First-principles data

Crystal & Space group & System & Functional & Work function [eV] \\
\hline
Rh$_{3}$YC & #221 & (110) surface plane, top layer half a layer of Rh, then YRhC & r2SCAN & 3.77 \\
B19 Mg$_{0.5}$Cd$_{0.5}$ & - & (001) surface plane, top layer Mg, then Cd & r2SCAN & 3.72 \\
In$_{5}$Ag$_{2}$Ba & #71 & (011) surface plane, top layer half a layer of Ba, then In & r2SCAN & 2.84 \\
CaAu2Si2 & I4/mmm & (101) surface, ending in Ca over Au & r2SCAN & 2.35 \\
ordered CoGa$_{0.25}$Al$_{0.75}$ & #47 & (010) surface plane, top layer Co$_{2}$Al$_{2}$, then Co$_{2}$GaAl & r2SCAN & 4.97 \\
calcium tetraboride (CaB$_{4}$) & #127 & (110) surface plane, top layer Ca$_{2}$B$_{2}$, then B & r2SCAN & 3.11 \\
Ir$_{2}$Mg$_{5}$La & #71 & (011) surface plane, top layer half a layer of La, then Mg & r2SCAN & 3.02 \\
Ga$_{4}$Au$_{2}$YCa & #38 & (011) surface plane, top layer half a layer of Ca, then Y & r2SCAN & 2.76 \\
marcasite chromium diantimonide & - & (101) surface plane, top layer Sb, then Cr & r2SCAN & 4.39 \\
MgYb$_{2}$Si$_{2}$ & #127 & (110) surface plane, top layer 2 Mg, then Yb & r2SCAN & 3.55 \\
Sc3SeS2 & Immm & (011) surface, ending in half a plane of Se over Sc & r2SCAN & 3.71 \\
Cu2MgSnTe4 & I-42m & (110) surface, ending in Cu2Te2 over MgSnTe2 & r2SCAN+rVV10 & 5.37 \\